Q: What does r²SCAN give for AlN (wurtzite), B content 4.17% and Y content 4.17% of cation sites (zero stress, one Al44B2Y2N48 special quasirandom structure (SQS))?
A: The c-axis longitudinal acoustic velocity with piezoelectric stiffening is 10.72 km/s.

Q: What does r²SCAN give for AlN (wurtzite), B content 4.17% and La content 4.17% of cation sites (zero stress, one Al44B2La2N48 special quasirandom structure (SQS))?
A: The c-axis longitudinal acoustic velocity with piezoelectric stiffening is 10.50 km/s.

Q: What does GGA-PBEsol give for GaN (wurtzite), Zn content 8.33% and Sn content 8.33% of cation sites (zero stress, one Ga40Zn4Sn4N48 special quasirandom structure (SQS)) (remark: not checked against measurements)?
A: The c-axis longitudinal acoustic velocity with piezoelectric stiffening is 7.55 km/s.

Task: estimate the HSE result for ZnO (wurtzite), Na content 16.7% and Ga content 16.7% of cation sites (zero stress, one Zn32Na8Ga8O48 special quasirandom structure (SQS)) (remark: not checked against measurements).
Answer: c-axis longitudinal acoustic velocity with piezoelectric stiffening 5.89 km/s

Task: estimate the r²SCAN+rVV10 result for AlN (wurtzite), In content 8.33% and La content 8.33% of cation sites (zero stress, one Al40In4La4N48 special quasirandom structure (SQS)).
Answer: c-axis longitudinal acoustic velocity with piezoelectric stiffening 9.09 km/s

Task: estimate the GGA-PBEsol result for wurtzite ZnO with Ca on 25% of the cation sites ((0001) film at -1% biaxial strain, one quasi-random Zn36Ca12O48 cell) (remark: not checked against measurements).
Answer: c-axis longitudinal acoustic velocity with piezoelectric stiffening 5.97 km/s

Task: estimate the GGA-PBEsol result for Nd-doped wurtzite AlN with Nd on 4.17% of cation sites (zero stress, one Al46Nd2N48 special quasirandom structure (SQS)).
Answer: c-axis longitudinal acoustic velocity with piezoelectric stiffening 10.07 km/s

Task: estimate the r²SCAN+rVV10 result for AlN (wurtzite), Zr content 6.25% of cation sites, compensating cation vacancies 2.08% of cation sites ((0001) film, ε_xx = ε_yy = +3%, single SQS cell (Al44Zr3N48)) (remark: not checked against measurements).
Answer: c-axis longitudinal acoustic velocity with piezoelectric stiffening 9.51 km/s